{"compound": "Mn2Os5Si4", "space_group": "Pbam, #55", "method": "DFT-PBE", "E_form [eV/atom]": -0.06}
{"compound": "ordered Sc0.125Ga0.375Al0.5N", "space_group": "Cm, #8", "method": "PBEsol0", "theoretical direct band gap [eV]": 5.044}
{"compound": "Ta3AlC2", "space_group": "P63/mmc, #194", "system": "under biaxial strain of +2% in the (0001) plane, other dimensions fixed", "method": "DFT-PBE", "density of states within about 0.4 eV of the Fermi energy [states/eV per atom]": 0.252}
{"compound": "AlB5P6", "space_group": "Cm", "system": "-0.8% uniaxial strain along [100]", "method": "DFT-PBE", "reciprocal of the direction-averaged inverse hole effective mass [m_e]": 0.304, "elastic strain energy [meV/atom]": 0.771, "uniaxial normal stress (compression negative) [GPa]": -2.287}
{"compound": "ordered MgTi0.5Zr0.5O3", "space_group": "R3, #146", "method": "rigid-ion Morse (force field)", "mean atomic volume [Å3/atom]": 11.2}
{"compound": "In2Hf2O7", "space_group": "C2/m, #12", "system": "P = 6 GPa", "method": "DFT-PBEsol", "reciprocal of the direction-averaged inverse hole effective mass [m_e]": 1.900}
{"compound": "GeBiSbS4", "space_group": "I-4m2, #119", "method": "DFT (LDA)", "remark": "without LO-TO splitting", "top zone-centre optical mode [1/cm]": 231}
{"compound": "Be3ZnO4", "space_group": "I-42m, #121", "system": "ε_biax = +1.5% in the (001) plane", "method": "r²SCAN+D3(BJ)", "mean atomic volume [Å3/atom]": 8.0}